Simulation summary

At the r2SCAN meta-GGA level, tetragonal Sr2Pt3AgZn4 [P-4m2] shows a mean Bader basin volume (Sr) of 18.3 Å³, a mean Bader basin volume (Pt) of 27.3 Å³, a mean Bader basin volume (Ag) of 20.8 Å³ and a mean Bader basin volume (Zn) of 14.9 Å³.

According to r2SCAN meta-GGA, Hf2Co2Sn [Cmmm] has a mean Bader basin volume (Hf) of 14.7 Å³, a mean Bader basin volume (Co) of 15.5 Å³ and a mean Bader basin volume (Sn) of 26.3 Å³.

According to r2SCAN+rVV10, orthorhombic Ba2SbSe3 [Immm] has a mean Bader basin volume (Ba) of 28.0 Å³, a mean Bader basin volume (Sb) of 30.6 Å³ and a mean Bader basin volume (Se) of 36.2 Å³.

At the r2SCAN meta-GGA level, tetragonal MgNiGe2 [P4/nmm] shows a mean Bader basin volume (Mg) of 6.1 Å³, a mean Bader basin volume (Ni) of 16.9 Å³ and a mean Bader basin volume (Ge) of 20.0 Å³.

According to r2SCAN meta-GGA, K2Be(C2O4)2 [Pnma] has a mean Bader basin volume (K) of 19.4 Å³, a mean Bader basin volume (Be) of 1.4 Å³, a mean Bader basin volume (C) of 4.8 Å³ and a mean Bader basin volume (O) of 17.0 Å³.

According to r2SCAN meta-GGA, Ag6Zn5Sn [P2/m] has a mean Bader basin volume (Ag) of 18.1 Å³, a mean Bader basin volume (Zn) of 13.8 Å³ and a mean Bader basin volume (Sn) of 20.4 Å³.

At the r2SCAN meta-GGA level, half-Heusler TmNiSb shows a mean Bader basin volume (Tm) of 15.4 Å³, a mean Bader basin volume (Ni) of 16.4 Å³ and a mean Bader basin volume (Sb) of 29.1 Å³.

According to r2SCAN meta-GGA, Zr2CoRhBi2 [Pm] has a mean Bader basin volume (Zr) of 15.5 Å³, a mean Bader basin volume (Co) of 16.9 Å³, a mean Bader basin volume (Rh) of 22.1 Å³ and a mean Bader basin volume (Bi) of 27.5 Å³.

At the r2SCAN meta-GGA level, La2Mg3Zn [R-3m] shows a mean Bader basin volume (La) of 29.8 Å³, a mean Bader basin volume (Mg) of 17.4 Å³ and a mean Bader basin volume (Zn) of 35.9 Å³.

According to r2SCAN meta-GGA, Ta2Nb [P-3m1] has a mean Bader basin volume (Ta) of 18.5 Å³ and a mean Bader basin volume (Nb) of 17.1 Å³.

According to r2SCAN meta-GGA, tetragonal CeAl4 [I4/mmm] has a mean Bader basin volume (Ce) of 23.1 Å³ and a mean Bader basin volume (Al) of 20.0 Å³.

According to r2SCAN meta-GGA, tetragonal La2IrPdP2O2 [P-4m2] has a mean Bader basin volume (La) of 19.4 Å³, a mean Bader basin volume (Ir) of 20.2 Å³, a mean Bader basin volume (Pd) of 16.9 Å³, a mean Bader basin volume (P) of 19.7 Å³ and a mean Bader basin volume (O) of 13.5 Å³.

According to r2SCAN meta-GGA, monoclinic Li2Ac3Tl4 [C2/m] has a mean Bader basin volume (Li) of 4.2 Å³, a mean Bader basin volume (Ac) of 31.6 Å³ and a mean Bader basin volume (Tl) of 42.6 Å³.

According to r2SCAN+U, monoclinic Na2NpPuCl8 [P2/m] has a mean Bader basin volume (Na) of 9.6 Å³, a mean Bader basin volume (Np) of 21.4 Å³, a mean Bader basin volume (Pu) of 20.8 Å³ and a mean Bader basin volume (Cl) of 35.8 Å³.

According to r2SCAN meta-GGA, orthorhombic LaPdZn2Ga [Imm2] has a mean Bader basin volume (La) of 22.7 Å³, a mean Bader basin volume (Pd) of 21.7 Å³, a mean Bader basin volume (Zn) of 17.2 Å³ and a mean Bader basin volume (Ga) of 18.7 Å³.

According to r2SCAN+rVV10, CsPbGaSe3 [Cmcm] has a mean Bader basin volume (Cs) of 39.2 Å³, a mean Bader basin volume (Pb) of 25.1 Å³, a mean Bader basin volume (Ga) of 15.0 Å³ and a mean Bader basin volume (Se) of 38.3 Å³.

According to r2SCAN meta-GGA, tetragonal Sr2PdAu4Ge3 [P-4m2] has a mean Bader basin volume (Sr) of 18.7 Å³, a mean Bader basin volume (Pd) of 20.5 Å³, a mean Bader basin volume (Au) of 24.9 Å³ and a mean Bader basin volume (Ge) of 18.9 Å³.

According to r2SCAN meta-GGA, orthorhombic BaPtP2O7 [Pnma] has a mean Bader basin volume (Ba) of 25.6 Å³, a mean Bader basin volume (Pt) of 18.5 Å³, a mean Bader basin volume (P) of 2.8 Å³ and a mean Bader basin volume (O) of 15.9 Å³.

At the r2SCAN+rVV10 level, Sr2InGeSe5 [Cmc21] shows a mean Bader basin volume (Sr) of 19.4 Å³, a mean Bader basin volume (In) of 18.2 Å³, a mean Bader basin volume (Ge) of 16.5 Å³ and a mean Bader basin volume (Se) of 32.9 Å³.

At the r2SCAN meta-GGA level, tetragonal VPdPtAu [P4mm] shows a mean Bader basin volume (V) of 9.7 Å³, a mean Bader basin volume (Pd) of 16.6 Å³, a mean Bader basin volume (Pt) of 17.8 Å³ and a mean Bader basin volume (Au) of 17.4 Å³.

According to r2SCAN meta-GGA, orthorhombic ordered Ag7Sn0.5Ge0.5 [Amm2] has a mean Bader basin volume (Ag) of 17.6 Å³, a mean Bader basin volume (Sn) of 19.7 Å³ and a mean Bader basin volume (Ge) of 18.4 Å³.

At the r2SCAN meta-GGA level, rhombohedral Sr2Ag7 [R-3m] shows a mean Bader basin volume (Sr) of 20.3 Å³ and a mean Bader basin volume (Ag) of 22.9 Å³.

According to r2SCAN meta-GGA, Zr2TeSe2 [C2/c] has a mean Bader basin volume (Zr) of 14.8 Å³, a mean Bader basin volume (Te) of 36.0 Å³ and a mean Bader basin volume (Se) of 29.3 Å³.

At the r2SCAN meta-GGA level, rhombohedral YMg2Ag4Zn [R-3m] shows a mean Bader basin volume (Y) of 16.9 Å³, a mean Bader basin volume (Mg) of 6.9 Å³, a mean Bader basin volume (Ag) of 27.2 Å³ and a mean Bader basin volume (Zn) of 15.2 Å³.